DFT results

Calculations on an isolated sheet of WFeO₄Cl (P4/nmm) (1L nanosheet) with hybrid DFT (HSE06) (remark: not the ground state) yield a magnetic moment of 0.7 μB/atom. Calculations on Sn₄Zn₂Sr₃ (C2/m) with PET-MAD-S 1.6 (machine-learned potential) (remark: without LO-TO splitting) yield a highest zone-center phonon of 174 cm-1.